Within r²SCAN+rVV10, Bi2PoTe2 (#166) is found to have a bulk modulus of 31 GPa.
CoH (#194) was studied in DFT (r2SCAN), where its bulk modulus equals 221 GPa.
Within r²SCAN+U, CsCu6F18 (P2/m) is found to have a bulk modulus of 87 GPa.
NbMn2AlC2 (P63/mmc) was studied in DFT-PBEsol, where its bulk modulus equals 206 GPa.
Within r²SCAN+rVV10, CaHgSn (Pnma) is found to have a bulk modulus of 51 GPa.
ZnGa2GeAs4 (I-42m) was studied in DFT (r2SCAN), where its bulk modulus equals 71 GPa.
Cs3BaSrAu4Bi (R3m) was studied in r²SCAN+rVV10, where its bulk modulus equals 25 GPa.
Within r²SCAN+rVV10, MgSb4Te4 (#164) is found to have a bulk modulus of 34 GPa.
Within DFT (r2SCAN), LiTcO4 (#216) is found to have a bulk modulus of 22 GPa.
Within DFT (r2SCAN), Mn2RhCu4 (#65) is found to have a bulk modulus of 150 GPa.
Within DFT (r2SCAN), VOs2 (I41/amd) is found to have a bulk modulus of 334 GPa.
Within DFT (r2SCAN), Mg2NiB2 (#127) is found to have a bulk modulus of 123 GPa.